DFT results

Crystal; System; Method; Remark; Electric quadrupole coupling constant C_Q of the O-17 nucleus [MHz]
low-density amorphous structure of InGaZnO4 at 5.53 grams per cubic centimetre; "O atom (bonded to 2 Ga and 2 Zn; to 2 Ga and 3 Zn without the defect; 3.51 Å from the defect) at interstitial H (charge -1; as a hydroxyl; nearest metals Zn at 2.4 Å, Zn at 2.4 Å, Ga at 2.5 Å, In at 2.9 Å and Ga at 2.9 Å)"; LAK on r²SCAN geometries; "such values missed their lab check; a learned potential made the glass; metals trap two of the electrons, and in HSE06 such forms are almost never as stable as charge +1; includes a lasting rearrangement of the glass"; 0.90